Simulation summary

[Sn(C6H4O2)(OH)4]²⁻(aq), octahedral, singlet, ligand bound by 2 phenolic O; ligand, in any protonation state: catecholate
functional: ωB97M-V/SMD//B3LYP-D4 with no outer waters
Sn–ligand phenolic O Wiberg bond index: 0.42
WBI_min(Sn–OH): 0.51
largest Wiberg index between tin and any coordinated OH⁻: 0.53